Simulation summary

Q: What does transition-state theory on HSE06-D3(BJ)//r²SCAN+rVV10 give for the reaction O-Ge(OEt)3* + H2O → O-Ge(OH)(OEt)2* + EtOH (co-reactant's ligand exchange; following O-H* + Ge(OEt)4 → O-Ge(OEt)3* + EtOH; the grafted Ge is bonded to one O of the surface) on SiO$_{2}$(101) (α-cristobalite, 4.9 single silanols/nm²) (1.63 nm² surface cell) (remark: r2SCAN+rVV10 missed its lab check on barriers; a higher saddle may lie on the way; the products lie above the transition state)?
A: The log10 of the rate constant (s⁻¹) for reaction from the adsorbed state at 300 °C is 3.7 and the log10 of the rate constant (s⁻¹) for reaction from the adsorbed state at 400 °C is 4.9.

Q: What does r²SCAN+rVV10//rev-vdW-DF2 give for atomic H adsorbed on Ir(211) precovered with 5.5 H per nm² (1.09 nm² cell) (remark: the same calculation in rev-vdW-DF2 missed its lab check on clean surfaces)?
A: The E$_{form}$ (ref. H$_{2}$(g)) is -0.58 eV and the E$_{ads}$ − E$_{ads}$(clean surface), positive if weaker is 0.33 eV.

Q: What does rev-vdW-DF2 give for an ordered monolayer of the amine C18H39N (R-NH2 → RNH2*, R = octadecyl) on clean Ag(111) (remark: this kind of calculation missed its lab check; at one density or more, not every molecule is bonded to the surface)?
A: The grafting density giving the lowest per-molecule energy (of 3.97, 4.63 and 5.56) is 5.56 molecules/nm².

Task: estimate the PW6B95-D3(BJ)//ωB97X-D3(BJ) result for the reactant complex of the gas-phase oxidative addition Cu(hfac) + N2H4 → Cu(hfac)(NH2)2 (singlet; hfac: hexafluoroacetylacetonate) (remark: not checked against measurements).
Answer: ΔH_298 with respect to the isolated reactants -132.6 kJ mol⁻¹

Task: estimate the r²SCAN with HSE06 band edges result for Pd on B's site in BN (F-43m) (remark: less sure for a partly filled d or f shell; an unsure finite-size correction; the host's gap may be too narrow).
Answer: transition level ε(2+/+) measured from the VBM 0.72 eV and transition level ε(2+/+) measured down from the CBM 5.07 eV

Q: What does PBEsol ΔSCF on r²SCAN+rVV10 geometries give for an N atom (bonded to H, C and Si) of intact adsorbed SiH2(NHtBu)2 on clean NiSi(010) (Pnma setting, b the shortest axis) (adsorbate coverage of 0.44 per nm²) (remark: not checked against measurements; the thin slab distorts; the surface is metastable, as it has a lower form)?
A: The core-level N 1s binding-energy shift (relative to N bonded to H, C and Si in gaseous SiH2(NHtBu)2, after adding the adsorbate-free surface's work function) is -0.25 eV.

Task: estimate the r²SCAN+rVV10 result for an isolated slab with 2 metal-atom layers built from bulk P21/c HfO$_{2}$ in the (001) orientation (H$_{2}$O coverage of 2 per 26 Å² on each side) (remark: this method missed its lab check; the bare film is only metastable).
Answer: binding energy per adsorbed H$_{2}$O relative to the pristine film (negative for favorable binding) -1.885 eV

Task: estimate the RPBE ΔSCF on r²SCAN+rVV10 geometries result for an O atom (bonded to H and C; donating an H bond to O) of intact adsorbed acetylacetone (enol) on clean Pt(111) (adsorbate coverage of 0.94 per nm²) (remark: not checked against measurements).
Answer: core-level O 1s binding-energy shift (relative to O bonded to H and C in gaseous Hacac, after adding the adsorbate-free surface's work function) -0.87 eV

Q: What does HSE06-D3(BJ)//r²SCAN+rVV10 with a CCSD(T) cluster correction give for the etch step (*N)2(*NH)SiF + H2O(g) → (*N)(*NH)SiF(OH) + *NH (H2O breaking the Si-N back bond (to *N)) on β-Si3N4(0001) with 6.0 F and 6.0 NH per nm² (1.50 nm² cell) (remark: r2SCAN+rVV10 missed its lab check on barriers)?
A: The E$_{act}$ (adsorbed reactants → TS) is 1.92 eV, the transition-state energy relative to the separated reactants is 1.56 eV and the E$_{a}$ (reverse) is 0.77 eV.

Q: What does DD-PBE0 on HSE06 geometries give for W on In's site in InGaZnO4 (P2/m) (Ga and Zn ordered in rows, charge +2, spin 1/2, on the In site with 6 O at a mean 2.19 Å, about Ci symmetry, nucleus: In with 6 O at 2.13 to 2.29 Å, 3.35 Å from the atom with the most spin, mean of 2 alike) (remark: sensitive to the k-mesh)?
A: The ¹¹⁵In nuclear quadrupole coupling constant is 165 MHz and the N↑ − N↓ in the atom's Voronoi cell is 0.015 electrons.

Q: What does r2SCAN give for a freestanding 1.12 nm thick membrane with (101) surface orientation, made of copper dialuminide (CuAl$_{2}$) (I4/mcm) (conduction along [1$\bar{1}$$\bar{1}$] at 300 K, slab of 18 atomic layers cleaved to leave Al 0.34 Å above the underlying Cu plane on each face, ordered array of 4.3 O adatoms per nm² on the upper face) (remark: not checked against measurements)?
A: The width-normalized ballistic conductance is 6.71 G₀/nm, the Sharvin conductance per unit area is 0.463 ×10¹⁵ S/m², the specific ballistic conductance (G/A) divided by its bulk value is 0.485 and the conductivity normalised by its bulk value at the same constant τ is 0.257.

Q: What does binary-encounter-Bethe (BEB) theory on Hartree-Fock orbitals with an ωB97M-V threshold give for gaseous V(tBu)Cl3 (name: (tert-butyl)trichlorovanadium) (remark: not checked against measurements)?
A: The electron-impact ionisation rate coefficient for Maxwellian electrons at kT = 2 eV is 3.6e-16 m³/s, the electron-impact ionisation rate coefficient for Maxwellian electrons at kT = 3 eV is 3.3e-15 m³/s, the electron-impact ionisation rate coefficient for Maxwellian electrons at kT = 5 eV is 2.4e-14 m³/s and the electron-impact ionisation rate coefficient for Maxwellian electrons at kT = 10 eV is 1.4e-13 m³/s.